Computed values

crystal & space group & case & theory & result \\
\hline
luzonite-type AlGa3As4 & - & Pt_Ga defect, ordered alloy & r²SCAN & Bader charge of the Pt atom (defect charge +2) -0.30 e \\
In3AlAs4 & P-43m & Pt on In's site, an ordered alloy & r2SCAN+rVV10 & Bader charge of the Pt atom (defect charge +2) -0.30 e; Bader charge of the Pt atom (defect charge 0) -0.31 e \\